Computed values

Crystal & Space group & System & Functional & Remark & E$_{form}$ [eV/atom] & experiment \\
\hline
Co4MoRhRuTa & Amm2, orthorhombic & - & HSE & - & 0.17 & - \\
Sn$_2$Pt$_3$SeS$_9$ & Cm & - & r2SCAN+D3(BJ) & - & -0.53 & - \\
MoWS$_2$Te$_2$ & Pm & - & PET-OMAD-S (machine-learned potential) & doubtful: it includes the strain energy of another functional's geometry & -0.51 & - \\
PbCdSn2Se4 & Pmmm & - & PET-OMat-S (machine-learned potential) & - & -0.47 & - \\
Ir$_2$Ag$_6$Ru & Immm & - & TM & doubtful: it includes the strain energy of another functional's geometry & 0.49 & - \\
Al$_3$InAs$_3$Sb & R3m & - & WC & doubtful: it includes the strain energy of another functional's geometry & -0.29 & - \\
SnSr$_3$Ge$_2$F$_{18}$ & R32 & - & BLYP+D3(BJ) & doubtful: it includes the strain energy of another functional's geometry & -3.09 & - \\
AgZn$_7$Pt & Fmm2 & - & GGA-PBEsol & - & -0.15 & - \\
Sn$_2$MnTiSr$_6$O$_{14}$ & Amm2 & - & HSE & doubtful: it includes the strain energy of another functional's geometry & -2.56 & - \\
VNbO$_4$ & Pmc2$_1$ & - & DFT-LDA & doubtful: it includes the strain energy of another functional's geometry & -2.80 & - \\
NbN & I4$_1$md & - & MACE-MPA-0+D3(BJ) (machine-learned potential) & - & -1.11 & NbN (phase not stated): formation enthalpy = -237.7 kJ/mol (298 K) \\
ZrHf$_4$S$_4$Se$_6$ & Cm & 2D sheet, 1-layer slab & r2SCAN+rVV10+SOC & doubtful: it includes the strain energy of another functional's geometry & -1.60 & - \\
HgZnCd$_4$S$_3$Te$_3$ & Cm & - & PET-OMAD-S (machine-learned potential) & - & -0.41 & - \\
Ag$_2$Pt$_5$Mg & I4/mmm & - & PET-MAD-S 1.6 (machine-learned potential) & - & -0.29 & - \\
Ir$_4$RuY$_5$ & P4/mmm & - & PET-MAD-S 1.6 (machine-learned potential) & - & -0.79 & - \\
GaInS$_3$ & P6$_1$ & - & HSE & doubtful: it includes the strain energy of another functional's geometry & -0.73 & - \\